Computed values

shorted metal-ferroelectric-metal structure of Pca2_1 ZrO2(001) with W(110) as top and bottom electrodes, 8 cation planes thick, bcc W strained to fit the film, abrupt single-domain model, polarization counted from cubic fluorite, polarized from bottom to top, with one O moved from the film's outermost layer into the electrode at the top interface, one per 80 Å², neutral cell | PBEsol with a finer k-mesh on r²SCAN+rVV10 geometries (remark: the same calculation in r2SCAN+rVV10 missed its lab check) | energy to transfer that O atom into the electrode: 3.01 eV
Pd2Si in P-62m, substitutional rhenium impurity at the palladium site, lowest-energy inequivalent site | RPBE on r²SCAN geometries (remark: not checked against measurements) | defect formation energy of dissolved Re, chemical potentials fixed by bulk Re and bulk Pd: 2.15 eV
adsorbate-free Al(111), W atom (bonded to 6 F, and to Al of the surface) of intact adsorbed WF6, adsorbed at a surface density of 0.91 × 10¹⁴ per cm² | RPBE ΔSCF on r²SCAN+rVV10 geometries (remark: not checked against measurements; partly dissociated, with a bond stretched by over 18%; at best metastable, as a reacted form is lower; about the mean of a spin-split line; less sure for a transition metal in a compound) | work-function-corrected W 4f7/2 binding energy shift vs. W with 6 bonded F neighbours in WF6 vapour (Φ of the adsorbate-free surface added): -7.98 eV
α-cristobalite SiO2(101) with 4.9 single Si-OH groups per nm², reaction O-Co(iPr-amd)* + HCOOH → O-Co(O2CH)* + HiPr-amd (co-reactant's ligand exchange; following O-H* + Co(iPr-amd)2 → O-Co(iPr-amd)* + HiPr-amd; the grafted Co is bonded to one O and one OH of the surface; iPr-amd = N,N'-diisopropylacetamidinato), lateral cell area of 1.63 nm² | RPBE//r²SCAN+rVV10 (remark: not checked against measurements; the reference surface isn't in its lowest form; the reference surface relaxed to a lower form) | binding energy before reaction (negative if bound): -0.20 eV | energy of reaction between isolated reactants and isolated products: -0.50 eV | reaction energy ΔE, separated reactants → separated products, at the most favorable site found: -0.63 eV | reaction energy from separated reactants to adsorbed products, before desorption: -0.86 eV | desorption energy of the gaseous product: 0.36 eV
amorphous In-Ga oxide (In:Ga = 1:5), Ga atom (bonded to 4 O at 1.77 to 1.88 Å), defect-free, quenched sample 4 | r²SCAN with semicore states (remark: such values missed their lab check; a learned potential made the glass) | nuclear quadrupole coupling constant C_Q of ⁷¹Ga: -18.1 MHz
dissociation of adsorbed cyclo[CH2CH2CH2CH2CH2] into cyclo[CH2CH2CH2CH2CH]* and H* on Co/Si-terminated CoSi2(110) | optB88-vdW//rev-vdW-DF2 (remark: not checked against measurements) | reaction energy with each species adsorbed separately: 0.11 eV
adsorbate-free Cu(111), band of the antisymmetric deformation of CH3 bonded to N (the higher in wavenumber of 2 such; 2 modes per cell) at the reacting site after the step SiMe3(NMe2) → SiMe3* + NMe2*, A_cell = 0.9 nm² | rev-vdW-DF2 (remark: not checked against measurements; the product may have lower forms) | absolute IR intensity A per cell (E-field perpendicular to the surface): 2.4 km/mol
MoSi2 in I4/mmm, cleavage through a sheet of Co on Mo sites in the (001) plane, C11b structure, 2.44 Co per nm² or 1 per 4 primitive cells of the plane, neutral cell, cut between atomic planes 1.33 Å apart, with Si outermost on both sides | RPBE on rescaled r²SCAN geometries (remark: not checked against measurements; may be of another magnetic state) | relaxed ΔW_sep per Co atom (bulk-to-surface E_seg, negative if embrittling): -1.58 eV | relative change in relaxed work of separation with respect to the pure crystal: -13.9 % | relaxed W_sep (total for the two surfaces): 3.74 J/m2
a-HfO2-coated WS2 monolayer, Hf atom (bonded to 5 O at 1.94 to 2.56 Å and 1 S at 2.93 Å; 2.0 Å from the defect's centre; 1.4 Å into the amorphous HfO2 from the interface) at an O dangling bond (backed by two Hf) (charge -1; 1.2 Å into the amorphous HfO2 from the interface) in a stack | PBEsol ΔSCF on HSE06+D3(BJ) geometries (remark: atoms' shifts narrowly missed their lab check; one small model of the interface; the frozen core made Hf's shifts 21% too large in test molecules) | Hf 4f core-electron binding energy shift (ΔCEBE), zeroed at the interior average of the amorphous HfO2 film without the defect: -0.78 eV | Hf 4f core-level shift in the initial-state approximation, relative to the average for atoms inside the amorphous HfO2 in the absence of the defect: -0.77 eV | screening contribution to the Hf 4f binding-energy shift with respect to the average inside the a-HfO2 without the defect: -0.01 eV
rutile GeO2 in P42/mnm, Ir on Ge's site, charge +1, spin 1, about D2h symmetry, nucleus: O with 2 Ge at 1.91 Å and 1 Ir at 1.92 Å, 1.92 Å from the atom with the most spin, mean of 2 alike | hybrid DFT (HSE06) | ¹⁷O principal hyperfine coupling constant (smallest in magnitude): 1.39 MHz | ¹⁷O HFC principal value Aii (second largest in magnitude): 7.50 MHz | oxygen-17 hyperfine interaction tensor eigenvalue farthest from zero: -19.0 MHz | core contribution to the ¹⁷O Fermi contact term: 7.94 MHz
amorphous In-Zn oxide (In:Zn = 2:1), In atom (bonded to 6 O at 2.12 to 2.53 Å), defect-free, quenched sample 6 | r²SCAN with semicore states (remark: such values missed their lab check, which had only other elements; a learned potential made the glass) | ¹¹⁵In NQCC (C_Q): 233 MHz
hydroxyl-terminated α-Al2O3(0001) (bridging OH, 15.3 nm⁻²), ordered monolayer of the silanetriol C6H7F9O3Si (O-H* + R-Si(OH)3 → O-Si(OH)2R* + H2O, R = 1H,1H,2H,2H-perfluorohexyl), packing density 3.41 molecules/nm², 2 per supercell | rev-vdW-DF2 (remark: this kind of calculation missed its lab check; such tilts were far too large; the silanes aren't cross-linked) | mean θ_tilt (tail axis to surface normal): 27 °
interstitial Si near the interface of Si4O5N2 on Si(001), 0.3 Å into the amorphous Si4O5N2 from interface 1, bonded to 1 N + 3 Si at charge +2, bonded to 1 O + 2 Si at charge -2 | hybrid DFT (HSE06) (remark: one site in one model; one charge is only metastable; includes a wider rearrangement of the stack; the defect moves or rebonds away from this site; this method missed its lab check) | (0/-2) charge transition level above the Si VBM: 2.11 eV | E_CBM(Si) − ε(0/-2): -0.99 eV | thermodynamic transition level ε(0/-2) relative to the valence band maximum of amorphous Si4O5N2: 4.59 eV | energy from the 0/-2 transition level up to the amorphous Si4O5N2 CBM: 1.41 eV
Ge(100)-(2×1)-Cl with Cl–Ge–Ge–Cl dimers, after uptake of 18.8 O per nm², A = 1.28 nm² per surface cell | r²SCAN+rVV10 (remark: a rebuilt layer, which a real surface needn't reach) | back bonds broken per computational cell: 27
reaction MoH2Cp2* → MoHCp2* + H* on Mo(110) precovered with 10.3 CO per nm², lateral cell area: 1.75 nm² | optB88-vdW//rev-vdW-DF2 (remark: the same calculation in rev-vdW-DF2 missed its lab check on clean surfaces' barriers) | ΔETS relative to the clean surface (gas-phase reference for both): 3.22 eV
CH3CH2CH3* dissociation to CH3CH2CH2* + H* on the (110) face of Al-terminated D0₂₃ (ZrAl3-type) ZrAl3 | optB88-vdW//rev-vdW-DF2 (remark: not checked against measurements) | reaction energy with each species adsorbed separately: 0.18 eV